DFT results

[GAM] MgZn2Te3 (P3m1): calculated smallest direct gap = 1.129 eV
[PBE0] Al2CS (P-4m2): calculated smallest direct gap = 2.919 eV
[r2SCAN+rVV10] AcHgO6I (P312), under biaxial strain of +3% in the (10-10) plane, other dimensions fixed: calculated smallest direct gap = 1.849 eV
[DFT-LDA] MgCd5S2Te4 (P3m1) (remark: doubtful: the gap is so narrow that the bands may be crossed or inverted): calculated smallest direct gap = 0.113 eV